First-principles data

Q: What does PET-MAD-S 1.6 (machine-learned potential) give for Ba2Cu2STeSe [Cm, no. 8] ((001) plane strained biaxially by +2%)?
A: The strain energy per atom is 4.020 meV per atom and the average in-plane stress (tensile positive) is 1.208 GPa.

Task: estimate the PET-OMat-S (machine-learned potential) result for Ti3Ge [Cmcm, no. 63] (remark: without LO-TO splitting).
Answer: highest-frequency Γ mode without LO–TO splitting 280 cm-1

Task: estimate the DFT (LDA) result for ordered KZnAs0.5Sb0.5 [P-6m2, no. 187].
Answer: cell volume per atom 27 Å³ per atom

Q: What does DFT-PBEsol give for Na3HF2 [Immm, no. 71] (-1.6% strain applied along the [001] axis)?
A: The static relative permittivity is 6.